{"formula": "Ge4SeS3", "sg": "P-1", "case": "Ni on Ge's site, an ordered alloy, on the 2i site with 3 S neighbours at a mean 2.44 Å", "xc": "r2SCAN+rVV10 with HSE06 band edges", "remark": "less sure for a partly filled d or f shell; this method missed its lab check", "(0/-1) thermodynamic transition level above the valence band edge [eV]": 0.57, "(0/-1) thermodynamic transition level below the conduction band edge [eV]": 1.05, "(-1/-2) thermodynamic transition level above the valence band edge [eV]": 1.25, "(-1/-2) thermodynamic transition level below the conduction band edge [eV]": 0.37}
{"formula": "ordered Sc0.125Al0.875N", "sg": "No. 8", "case": "palladium substitutional on scandium (Pd_Sc), ordered alloy", "xc": "DD-RSH-CAM", "remark": "less sure for a partly filled d or f shell; a charge may not be stable; the carriers may be the host's own", "(+3/+2) thermodynamic transition level above the valence band edge [eV]": 0.17, "(+3/+2) thermodynamic transition level below the conduction band edge [eV]": 5.84}
{"formula": "ordered Hf0.5Zr0.5O2", "sg": "No. 2", "case": "rhodium substitutional on hafnium (Rh_Hf), ordered alloy", "xc": "HSE06", "remark": "less sure for a partly filled d or f shell; a charge may not be stable; the host's gap may be too narrow", "(-1/-2) thermodynamic transition level above the valence band edge [eV]": 4.06, "(-1/-2) thermodynamic transition level below the conduction band edge [eV]": 1.39, "(-2/-3) thermodynamic transition level above the valence band edge [eV]": 4.16, "(-2/-3) thermodynamic transition level below the conduction band edge [eV]": 1.29}
{"formula": "monoclinic HfO2", "sg": "P21/c", "case": "interstitial W", "xc": "DD-RSH-CAM", "remark": "a lower state may be missing; spin-orbit coupling matters here, and is left out; less sure for a partly filled d or f shell; a charge may not be stable; this method missed its lab check", "(0/-1) thermodynamic transition level above the valence band edge [eV]": 5.91, "(0/-1) thermodynamic transition level below the conduction band edge [eV]": 0.93}
{"formula": "ordered In0.25Al0.75P", "sg": "No. 215", "case": "cerium substitutional on aluminum (Ce_Al), ordered alloy", "xc": "G0W0 from r2SCAN + r2SCAN relaxation energies", "remark": "less sure for a partly filled d or f shell; the host's gap may be too narrow; a doubtful quasiparticle; not converged with the cell's size; not checked against measurements", "(+1/0) thermodynamic transition level above the valence band edge [eV]": 0.71}
{"formula": "zinc-blende GaP", "sg": "F-43m", "case": "Si on Ga's site next to Si on Ga's site, in its lowest form at each charge", "xc": "DD-r2SCAN", "remark": "the pair may not be bound; not checked against measurements", "(+2/+1) thermodynamic transition level above the valence band edge [eV]": 1.70, "∂(ε(+2/+1) − E_VBM)/∂P [meV/GPa]": -7, "pressure coefficient of EC − ε(+2/+1) [meV/GPa]": -11}
{"formula": "B1 N1", "sg": "No. 216", "case": "silicon substitutional on boron (Si_B), total magnetization (μB): 1 for q = 0, 0 for q = -1", "xc": "HSE06", "remark": "one charge is never the lowest (negative U)", "(0/-1) thermodynamic transition level above the valence band edge [eV]": 5.71, "(0/-1) thermodynamic transition level below the conduction band edge [eV]": 0.08}
{"formula": "monoclinic ZrO2", "sg": "No. 14", "case": "carbon substitutional on oxygen (C_O), O site type: 3 × Zr at mean 2.09 Å, spin polarization 1 μB at q = +1 and 0 μB at q = 0, metastable minimum used for q = 0", "xc": "HISS", "remark": "one charge is never the lowest (negative U); this method missed its lab check", "(+1/0) thermodynamic transition level above the valence band edge [eV]": 4.16, "(+1/0) thermodynamic transition level below the conduction band edge [eV]": 1.98}